First-principles data

Task: estimate the DFT (r2SCAN) result for Sn substituting for Nb in Ti2NbN3 (I4/mmm) (1 in 5).
Answer: substitution energy 5.19 eV

Q: What does r²SCAN+SOC give for arsenic-site carbon (site 2 of 2) in monoclinic Nb4As3P (C2) (1 in 12) (remark: doubtful: it includes the strain energy of another functional's geometry)?
A: The substitution energy is 2.12 eV.

Task: estimate the DFT-PBEsol result for a (1 1 0)-oriented surface of face-centered cubic lithium (9.2 Å film).
Answer: surface energy 0.56 J/m2

Q: What does MACE-MPA-0 (machine-learned potential) give for a (1 0 0)-oriented surface of θ-alumina (C2/m) (17.2 Å film)?
A: The surface energy is 0.63 J/m2.
Measurements on Al2O3 (phase not stated) find a mean surface energy of 0.905 J/m² (polycrystal).

Q: What does DFT-PBE give for a (1 0 1)-oriented surface of theta-Al2Cu (I4/mcm) (5.6 Å film)?
A: The density of states within about 0.2 eV of the Fermi level is 0.318 states/eV per atom.

Q: What does RPBE give for a neutral C interstitial in SnSiC2 (P3m1) (36-atom cell, from the pure elements) (remark: doubtful: it includes the strain energy of another functional's geometry)?
A: The formation energy is 4.00 eV.

Task: estimate the DFT-PBEsol result for a (0 0 1)-oriented surface of rock-salt tin arsenide (Fm-3m) (8.6 Å film).
Answer: mean distance to the nearest neighbour 2.803 Å, distance between the film's outermost nuclei 5.721 Å and shortest distance between two atoms 2.748 Å

Task: estimate the DFT (r2SCAN) result for monoclinic Al5PAs3Sb (Cm).
Answer: hole mass (harmonic mean over directions) 0.345 m_e